Computed values

hafnon (hafnium silicate), Y_Hf-V_O complex, 0 charge state, S = 1/2, symmetry close to Cs / HSE06 (remark: this charge is never the stable one) / net spin magnetization summed over all Hf sites: 0.05 electrons / net spin magnetization summed over all O sites: 0.32 electrons / net spin magnetization summed over all Si sites: 0.56 electrons / net spin magnetization summed over all Y sites: 0.06 electrons